First-principles data

- zinc-blende SiC, Ge substitutional on C (GeC): r2SCAN (remark: this charge state isn't settled) Bader charge on Ge for defect charge state q = +2 -1.50 e
- (110)-oriented rutile GeO2 with a bare surface, top Ge atom (originally bonded to 5 O) carrying 1 HCOO (the surface has 1 H on its O atoms), surface unit cell of 1.43 nm²: r2SCAN+rVV10 (remark: sensitive to the slab's thickness) QTAIM charge of the Ge atom 2.59 e, total Bader charge of the ligands -0.63 e, displacement of the Ge atom away from the surface 0.13 Å, shortest germanium–surface bond length 1.85 Å, Nb(Ge–surface), remaining 5
- clean InN(10-10) surface, reaction Ge (adatom) + In (top layer) → Ge (top layer) + In (adatom) (incorporation of an adatom), surface cell area 1.61 nm²: r2SCAN+rVV10 (remark: includes a rearrangement of the surface) Bader charge of the Ge atom (as an adatom) 0.74 e, Bader charge of the Ge atom (in the top layer) 1.21 e
- cubic BAs (F-43m), Ge substitutional on As (GeAs): r2SCAN Bader charge on Ge for defect charge state q = -1 0.49 e
- β-YF3, Ge substitutional on Y (GeY): r2SCAN Bader charge on Ge for defect charge state q = +1 2.81 e, Bader charge on Ge for defect charge state q = -1 1.60 e, Bader charge on Ge for defect charge state q = -2 0.92 e, Bader charge on Ge for defect charge state q = -3 0.40 e